First-principles data

| Compound | Case | Method | Remark | Ordinary component of the high-frequency dielectric tensor, E ⊥ c | Electronic dielectric constant along [0001] |
|---|---|---|---|---|---|
| (Sr, Si)-codoped w-GaN with Sr on 25% and Si on 25% of cation sites | stress-free, one quasi-random Ga24Sr12Si12N48 cell | r2SCAN meta-GGA | the same calculation in r2SCAN+rVV10 missed its lab check | 5.51 | 5.55 |
| (Li, Ta)-codoped w-GaN with Li on 16.7% and Ta on 16.7% of cation sites | stress-free, one quasi-random Ga32Li8Ta8N48 cell | DFT-LDA | the same calculation in r2SCAN+rVV10 missed its lab check; the gap is narrow, which makes responses unsure | 7.04 | 7.57 |
| (Ca, Ti)-codoped w-GaN with Ca on 8.33% and Ti on 8.33% of cation sites | (0001) film at 0% biaxial strain, one quasi-random Ga40Ca4Ti4N48 cell | r2SCAN meta-GGA | the same calculation in r2SCAN+rVV10 missed its lab check | 5.76 | 5.99 |